Computed values

With DFT (PBEsol), we obtain for Sn2GeSiO8 in Pm a formation energy of -1.9 eV/atom.
Calculations on CuTaO3 in R-3c, #167 with MACE-MPA-0 (machine-learned potential) yield a formation energy of -2.1 eV/atom.
Calculations on Y2Ag2MgSn in P3m1 (2 + 2 superlattice) with DFT (r2SCAN) yield a formation energy of -0.4 eV/atom.
With PET-OMat-S (machine-learned potential), we obtain for HfTiCN in P3m1, #156 a formation energy of -1.2 eV/atom.
Calculations on Mo6IrPt in Pm-3, #200 (1/1 superlattice) with SCAN (remark: doubtful: it includes the strain energy of another functional's geometry) yield a formation energy of -0.1 eV/atom.
Calculations on MgVAsP in P-3m1, #164 (4/4 superlattice) with DFT (r2SCAN) (remark: doubtful: it includes the strain energy of another functional's geometry) yield a formation energy of -0.5 eV/atom.
With DFT-LDA, we obtain for Zn4TeSSe2 in P3m1, #156 (2/2 superlattice) a formation energy of -0.6 eV/atom.
Calculations on YIrMg in Imma, #74 with DFT (PBEsol) yield a formation energy of -0.4 eV/atom.
With RPBE, we obtain for FeCuNi2 in P2/m, #10 (remark: doubtful: it includes the strain energy of another functional's geometry) a formation energy of 0.0 eV/atom.
With PBEsol+D3(BJ), we obtain for LiCuSb in P6_3mc, #186 (remark: doubtful: it includes the strain energy of another functional's geometry) a formation energy of -0.3 eV/atom.
With vdW-DF2, we obtain for HfTiSiGe in Pmmm, #47 (1/1 superlattice) (remark: doubtful: it relaxed to a cell whose proportions differ from the given one's by over 8%) a formation energy of -0.2 eV/atom.
With PET-MAD-S 1.6 (machine-learned potential), we obtain for VWSi2C4 in P3m1 (1 + 1 superlattice) a formation energy of 0.1 eV/atom.
With DFT (PBEsol), we obtain for Ag2InSn in P2/c, #13 (2/2 superlattice) a formation energy of 0.0 eV/atom.
With DFT (PBEsol), we obtain for VCrMo2N4 in P-3m1, #164 (1/1 superlattice) (remark: doubtful) a formation energy of -1.0 eV/atom.
With PET-OMat-S (machine-learned potential), we obtain for Cs2SnPbCl6 in P4/mmm, #123 (1/1 superlattice) a formation energy of -1.7 eV/atom.
With DFT (PBE), we obtain for HfZrNbN3 in P3m1, #156 a formation energy of -1.5 eV/atom.
Calculations on FeHgSb2 in P-3m1 with DFT (PBEsol) yield a formation energy of 0.1 eV/atom.
Calculations on TaWS4 in P-6m2, #187 with DFT (PBE) (remark: doubtful: it includes the strain energy of another functional's geometry) yield a formation energy of -1.0 eV/atom.
Calculations on TaVC in P3m1, #156 with SevenNet-0 (machine-learned potential) yield a formation energy of -0.5 eV/atom.
With DFT-LDA, we obtain for NbWGeSi3 in Cm, #8 (remark: doubtful: it includes the strain energy of another functional's geometry) a formation energy of -0.4 eV/atom.
With optB86b-vdW, we obtain for In3GaTeSeS2 in P3m1, #156 (3/3 superlattice) (remark: doubtful: it includes the strain energy of another functional's geometry) a formation energy of -0.5 eV/atom.
Calculations on Ta2CuAgS4 in P3m1, #156 (1/1 superlattice) with MACE-MPA-0 (machine-learned potential) yield a formation energy of -0.8 eV/atom.
With PW91, we obtain for In2AlBN4 in P3m1 (2 + 2 superlattice) a formation energy of -0.3 eV/atom.
Calculations on TaNbSb4 in P2/m, #10 (1/1 superlattice) with WC yield a formation energy of -0.2 eV/atom.
Calculations on Ru4Ir2CoNi in P4/mmm, #123 (1/1 superlattice) with DFT (r2SCAN) (remark: doubtful: it includes the strain energy of another functional's geometry) yield a formation energy of 0.1 eV/atom.
With PET-MAD-S 1.6 (machine-learned potential), we obtain for ZnPbHg2S2Te2 in P3m1, #156 (3/3 superlattice) a formation energy of -0.3 eV/atom.
As measured, CsBr (Pm-3m) has a formation enthalpy of -405.8 kJ/mol (298 K). With DFT (PBEsol), we obtain for B2 caesium bromide a formation energy of -1.9 eV/atom.
With WC, we obtain for MnCoPt3Ni3 in Pmm2 (1 + 1 superlattice) (remark: doubtful: it includes the strain energy of another functional's geometry) a formation energy of -0.1 eV/atom.
With RPBE, we obtain for RbNaH2O2 in Pm, #6 a formation energy of -1.3 eV/atom.
With rev-vdW-DF2, we obtain for TaNbW2S4Se4 in Pm, #6 (1/1 superlattice) (remark: doubtful: it includes the strain energy of another functional's geometry) a formation energy of -0.9 eV/atom.
Calculations on Y2Al2SiGe in Amm2, #38 (1/1 superlattice) with DFT-LDA yield a formation energy of -0.7 eV/atom.
With DFT (r2SCAN), we obtain for HfTiTa2Nb2C6 in P3m1, #156 (2/2 superlattice) a formation energy of -0.9 eV/atom.